4H-carborundum, interstitial hydrogen atom next to a missing silicon atom (H_i–v_Si), 4H polytype, charge -2, spin 1/2, on the quasi-cubic site of Si, about C1 symmetry, nucleus: C with 3 Si at 1.83 to 1.84 Å, with the most spin; HSE06; ¹³C hyperfine A-tensor eigenvalue closest to zero: 50.2 MHz; intermediate-magnitude principal value of the ¹³C hyperfine tensor: 50.3 MHz; principal ¹³C hyperfine coupling constant of largest magnitude: 230 MHz; part of the ¹³C hyperfine constant a_iso due to core-electron spin polarization: -68.7 MHz